First-principles data

At the r²SCAN level, alpha-Bi2O3 (P21/c) (+4.5% biaxial strain in the (001) plane) shows a strain energy per atom of 18.58 meV atom⁻¹ and a mean in-plane stress σ$_∥$ (positive = tensile) of 3.714 GPa.

At the r²SCAN level, YZn$_2$Ga$_2$ (I4/mmm) shows a lattice constant a of 4.077 Å, a c-axis length of 10.80 Å, a ρ of 6.645 g/cc and an average nearest-neighbor distance ⟨d$_{NN}$⟩ of 2.587 Å.

According to GGA-PBEsol, Pd$_3$Cd (Pm$\bar{3}$m) has an electronic density of states near the Fermi level (within about 0.2 eV) of 0.954 states/eV per atom, a modulus of rigidity (Hill average) of 43.71 GPa, an E$_{VRH}$ of 120.7 GPa, a C11 of 196.7 GPa, a C12 of 154.5 GPa and a C44 of 70.87 GPa.

According to GGA-PBEsol, Cd$_3$ZnS$_2$Te$_2$ (R3m) (+1% biaxial strain in the (0001) plane) has a strain energy per atom of 1.550 meV atom⁻¹ and a mean in-plane stress σ$_∥$ (positive = tensile) of 0.890 GPa.

According to PET-OMat-S (machine-learned potential), LiMgSc$_8$Ag$_2$Zn$_4$ (P2/m) has an average volume per atom of 19.9 Å³ per atom.

According to r²SCAN, Ca$_3$P$_2$ (P6$_3$/mmc) (remark: doubtful: two programs disagree under PBEsol) has a formation energy per atom of -1.21 eV atom⁻¹. When Ca3P2 (phase not stated) is measured, the formation enthalpy is -506 kJ/mol (single crystal, 298 K).

At the rev-vdW-DF2 level, SnGeSeTe (Pm) (-1.5% biaxial strain in the (001) plane) shows a strain energy per atom of 2.942 meV atom⁻¹ and a mean in-plane stress σ$_∥$ (positive = tensile) of -0.997 GPa.

According to HSEsol, C$_{18}$H$_{14}$O$_2$Se$_2$ (P$\bar{1}$) (at 2 GPa) has a calculated bandgap of 0.92 eV.